Q: What does PBEsol give for Pt2Ni2AgIrAl6 in I4mm (remark: doubtful: the cell and its end members may not have kept one structure)?
A: The mixing enthalpy with respect to P4mm PtNiAgAl3 and P4mm PtNiIrAl3 is 14.90 meV per atom.